Simulation summary

Crystal, Space group, Case, Functional, Remark, Electron affinity χ [eV]
K2HfH6(10-10), P-62m, 16.3 Å thick layer, r2SCAN meta-GGA, -, 0.32
YAgS2(100), P2/m, 13.0 Å thick layer, N12, -, 2.63
In3BAs2Sb2(010), Cm, 6.3 Å thick layer, HISS+SOC, -, 4.53
SrI2(010), Pbca, 22.7 Å thick layer, HISS, -, 2.53
In5AsSb4, Cm, "(010) surface, 6.8 Å film", DFT (PBEsol), -, 4.49
MgPb3S3Se(010), Cm, 10.2 Å thick layer, r²SCAN+rVV10, -, 3.88
Li5CuO4, -, "(100) film, about 10 Å thick (on the ordered crystal's own axes)", rev-vdW-DF2, -, 3.44
YCuSi(11-20), P63/mmc, 4.1 Å thick layer, r²SCAN+D3(BJ)-ATM, -, 3.55
Cs2CaCl2I2(100), I4/mmm, 10.8 Å thick layer, r2SCAN meta-GGA, -, 1.09
InAlTe3(010), Cc, 12.9 Å thick layer, HSE06 hybrid DFT, -, 4.05
BaNiF4, Cmc21, "(010) surface, 21.6 Å film", HSE06 hybrid DFT, -, 2.77
YFBr2, P63/mmc, "two-dimensional (2D) nanosheet, 1L", rev-vdW-DF2, -, 3.74
Sr3As2(010), Immm, 11.9 Å thick layer, TM, -, 2.79
Ca2BiF(001), P21/c, 10.3 Å thick layer, r2SCAN meta-GGA, -, 2.31
MgVI4, -, "neutral I monovacancy (v_I) (next to 2 Mg and 1 V) in a sheet, cell size N_atoms = 36", HSEsol, -, 2.89
Rb2Se5(010), C2/m, 17.0 Å thick layer, DFT (PBEsol), -, 3.66
ordered Sn0.5Ge0.25Si0.25(10-10), P-3m1, 3.7 Å layer with hydrogen surface passivation, DFT-LDA, -, 4.00
GeSSe, Pmm2, "sheet, 3 layers", r²SCAN+rVV10, doubtful, 4.06
Cd3HgSeTe3(010), Cm, 9.1 Å thick layer, r2SCAN meta-GGA, -, 4.09
ScSeS, P-1, "(100) surface, 11.2 Å film", AM05, -, 3.56
CuBO2, I-42d, "(110) surface, 15.2 Å film", DFT (PBEsol), -, 3.82
In2TeS4(100), I4/m, 10.9 Å thick layer, HISS+SOC, -, 4.36
Ba2SrS3(010), Immm, 9.3 Å thick layer, vdW-DF3-opt2, -, 2.36
MgCd2HgTe4(11-20), R3m, 9.2 Å thick layer, WC, -, 3.83
Mg2CdZnTe4(11-20), R3m, 4.5 Å thick layer, HSE06 hybrid DFT, -, 2.91
AgMnO4(010), P21/c, 12.5 Å thick layer, DFT (PBEsol), -, 5.56
SrHSBr(11-20), P63mc, 7.0 Å thick layer, r2SCAN meta-GGA, -, 1.71
TlNiGaF6(11-20), P312, 7.8 Å thick layer, r2SCAN meta-GGA, -, 4.21
HfSnS4, -, "P at the S position (PS) (next to 1 Hf and 2 Sn) in a sheet, x_P = 6.25%", HISS, doubtful, 5.57
BaHAt(100), P4/nmm, 9.4 Å thick layer, mBEEF, -, 1.57
AgBS2, -, "(001) film, about 9 Å thick (on the ordered crystal's own axes), with Te for the outermost S", WC, -, 4.11
ScSbO4(001), P21/c, 13.2 Å thick layer, HISS, -, 3.84